Calculated properties

When a 2D form of WTe₂ is calculated with DFT (PBEsol), the electron affinity is 3.5 eV.
When a sheet of MoSeTe is calculated with hybrid DFT (HSE06) (remark: doubtful), the electron affinity is 4.0 eV.
When a sheet of Hf3SnSSe7 is calculated with DFT (PBE), the electron affinity is 5.6 eV.
We ran DFT (PBE) on a sheet of Zn2SeTe (on the lattice of Sn2SeTe) (remark: doubtful: a control may not isolate what it is meant to, or may not be quite as described) and found that its electron affinity is 4.0 eV.
We ran DFT (LDA) on a 2D form of GaSe (uniaxially strained by +1.5% along a shortest lattice vector, transverse dimensions unchanged) and found that its electron affinity is 3.9 eV.
We ran optB86b-vdW on a 2D form of InSbSe₂Te (constrained to the BiSbSe₂Te lattice) (remark: doubtful) and found that its electron affinity is 5.2 eV.
We ran MS2 on a 2D form of CdI₂ (biaxially strained in plane by +1.6%) and found that its electron affinity is 3.7 eV.
When a 2D form of ZrS₂ is calculated with hybrid DFT (HSE06), the electron affinity is 5.0 eV.
When a 2D form of Ga₃Te₂Se (biaxially strained in plane by +1.5%) is calculated with DFT (LDA) (remark: doubtful), the electron affinity is 3.9 eV.
We ran revPBE on a sheet of Al2SeS (+6% biaxial strain in its plane) and found that its electron affinity is 3.8 eV.
When a 2D form of ordered GaSe₀.₅S₀.₅ (uniaxially strained by +2% along a shortest lattice vector, transverse dimensions unchanged) is calculated with PBE+D3(BJ) (remark: doubtful), the electron affinity is 3.9 eV.
We ran LAK on a sheet of BiSb5Se9 (+2.4% uniaxial strain in its plane, at right angles to a shortest lattice vector, other dimensions held) and found that its electron affinity is 4.7 eV.
When a 2D form of MoTe₂ is calculated with DFT (PBE), the electron affinity is 3.8 eV.
When a 2D form of GeS (biaxially strained in plane by +1.2%) is calculated with DFT (r2SCAN), the electron affinity is 3.3 eV.
When a 2D form of ScBiSTe₂ (biaxially strained in plane by +2%) is calculated with DFT (r2SCAN) (remark: doubtful), the electron affinity is 5.3 eV.
When a sheet of Au2SO4 is calculated with PBE+D3(BJ)-ATM, the electron affinity is 4.1 eV.
When a 2D form of SnSe₂ is calculated with optB88-vdW, the electron affinity is 5.5 eV.
We ran DFT (r2SCAN) on a 2D form of Bi₂S₃ (biaxially strained in plane by -2%) and found that its electron affinity is 4.1 eV.
We ran DFT (r2SCAN) on a 2D form of CrAsS₄ (biaxially strained in plane by +2.25%) (remark: not the ground state) and found that its electron affinity is 5.6 eV.
We ran DFT (PBE) on a 2D form of PdPtSe₂S₂ (biaxially strained in plane by +1.6%) and found that its electron affinity is 4.5 eV.
When a sheet of In3SbSe6 is calculated with DFT (PBE) (remark: doubtful), the electron affinity is 5.1 eV.
When a 2D form of Zr₃SeS₅ is calculated with MS2, the electron affinity is 5.2 eV.
We ran HSEsol on a 2D form of ordered Cd₀.₅Zn₀.₅Br₂ and found that its electron affinity is 3.3 eV.
We ran HSE06@PBE on a 2D form of Bi₂SeTe₂ (uniaxial ΔL/L_0 = +1% along the in-plane direction orthogonal to a shortest lattice vector) (remark: doubtful) and found that its electron affinity is 4.8 eV.